We ran DFT (PBE) on orthorhombic MgCaK2Sb2 (Ibam, no. 72) and found that its net magnetic moment μ is 0.00 μ_B/atom.
We ran DFT (PBE) on hexagonal GaRh2 (P-62m, no. 189) and found that its net magnetic moment μ is 0.00 μ_B/atom.
We ran HSEsol on tetragonal ScHS (P4/nmm, no. 129) and found that its net magnetic moment μ is 0.00 μ_B/atom.
When monoclinic PbCaNa2O4 (P2/c, no. 13) is calculated with DFT (PBE), the net magnetic moment μ is 0.00 μ_B/atom.
When hexagonal Ni12Mg2P7 (P-6, no. 174) is calculated with r2SCAN meta-GGA, the net magnetic moment μ is 0.00 μ_B/atom.
When rhombohedral ScGd3O6 (R-3, no. 148) is calculated with DFT (PBE), the net magnetic moment μ is 0.00 μ_B/atom.
We ran r2SCAN+rVV10 on monoclinic HfSr2GeO6 (C2/m, no. 12) and found that its net magnetic moment μ is 0.00 μ_B/atom.
When tetragonal VAg2KSe4 (I-42m, no. 121) is calculated with DFT (PBE), the net magnetic moment μ is 0.00 μ_B/atom.